First-principles data

According to DFT-LDA, S incorporated on the O sublattice in a sheet of Ge2O3 (on 1 of 18 sublattice sites) (remark: doubtful) has an electron affinity of 2.78 eV.

At the vdW-DF-C09 level, the (110) facet of Cs2PtF6 (caesium hexafluoroplatinate(IV)) [Fm-3m, No. 225] (9.5-Å-thick slab) shows an electron affinity of 4.08 eV.

At the HISS level, a sheet of SrHI [P4/nmm] (2 layers) shows an electron affinity of 2.21 eV.

At the PBEsol+D3 level, the (001) facet of BiAuCaSe3 [P21/m, No. 11] (9.5-Å-thick slab) shows an electron affinity of 4.71 eV.

At the HSE06@PBE level, the (010) facet of GaAl2PAs2 [Imm2, No. 44] (17.8-Å-thick slab) shows an electron affinity of 3.97 eV.

According to r²SCAN, the (11-20) facet of AlZnSbTe [R3m, No. 160] (4.3-Å-thick slab) has an electron affinity of 3.38 eV.

According to r²SCAN+rVV10, the (010) facet of double perovskite TaAlCa2O6 (5.4-Å-thick slab) has an electron affinity of 1.49 eV.

At the vdW-DF3-opt1 level, the (101) surface of InGa2Te4 [I-42m] (10.9 Å film) shows an electron affinity of 4.84 eV.

According to HSEsol, a freestanding sheet of SbS2 [C2/m, No. 12] (4-layer) has an electron affinity of 3.52 eV.

At the mBEEF level, the (001) surface of BaWN3 [C2/m] (12.4 Å film) shows an electron affinity of 2.14 eV.

At the HSE level, the (100) facet of KGeNO [Pca21, No. 29] (11.5-Å-thick slab) shows an electron affinity of 1.79 eV.

At the rMS-RPBEl level, a neutral Al antisite on the Ga site in a sheet of AlGaSe3 (60-site supercell) shows an electron affinity of 3.71 eV.

According to r²SCAN, the (100) facet of TaNa2CsS4 [I-42m, No. 121] (3.6-Å-thick slab) has an electron affinity of 2.91 eV.

At the DFT-LDA level, the (100) facet of Cr2Sr3O8 [C2, No. 5] (8.6-Å-thick slab) shows an electron affinity of 3.73 eV.

According to r²SCAN, the (001) facet of CuKS [Pnma, No. 62] (15.5-Å-thick slab) has an electron affinity of 2.21 eV.

According to HSE06+D3, a freestanding sheet of BiSb3S3Te3 [Pm, No. 6] (layer count 1) (remark: doubtful) has an electron affinity of 4.22 eV.